Au6Fr2SeS3 [#8] was studied in HSE06 (remark: doubtful: it includes the strain energy of another functional's geometry), where its mixing enthalpy with respect to P-3m1 FrAu3Se2 and P-3m1 FrAu3S2 equals 1.266 meV per atom.